Computed values

We ran optB88-vdW on neutral Hᵢ in Rh₂Mg₂Sr (space group #139) (25-site supercell, all Δμ = 0 relative to the elemental phases) (remark: doubtful: it includes the strain energy of another functional's geometry) and found that its formation energy E_f is -0.45 eV. We ran HSE on a neutral Si vacancy in CaCu2SiS4 (space group I-42m) (32-atom cell, from the pure elements) (remark: doubtful: it includes the strain energy of another functional's geometry) and found that its formation energy E_f is 5.80 eV. We ran SevenNet-0+D3(BJ) (machine-learned potential) on neutral V_{As} in TeAsI (space group #12) (36-site supercell, all Δμ = 0 relative to the elemental phases) and found that its formation energy E_f is 0.56 eV. We ran GGA-PBEsol on neutral V_{Zn} (next to 2 Pd and 10 Zn) in Zn₅Pd (space group #189) (supercell size: 36 atoms, chemical potential limit: Pd-rich) and found that its formation energy E_f is 0.61 eV.